{"compound": "Zn2SeTe(11-20) surface", "space_group": "R3m, rhombohedral", "system": "6.3 Å slab", "method": "PW91", "CBM depth below vacuum [eV]": 3.79}